Calculated properties

3C-SiC, zirconium atom occupying a carbon lattice site (ZrC), charge +2, Zr relaxed off the site, like an interstitial beside a vacancy; r²SCAN; d(Zr–C) for the 3 closest C neighboring Zr or its starting site: 2.20 Å; Zr–C stretching force constant for the 3 nearest C atoms among the neighbors of Zr and of its initial site: 10.1 eV/Å²; d(Zr–Si) for the 3 closest Si neighboring Zr or its starting site: 2.36 Å; Zr–Si stretching force constant for the 3 nearest Si atoms among the neighbors of Zr and of its initial site: 17.6 eV/Å²; zirconium–silicon separation for the 4th closest Si in the combined coordination environment of Zr and its unrelaxed site: 3.00 Å; radial force constant for the 4th shortest Zr–Si contact (counting Si atoms neighbouring Zr or its unrelaxed site): 1.9 eV/Å²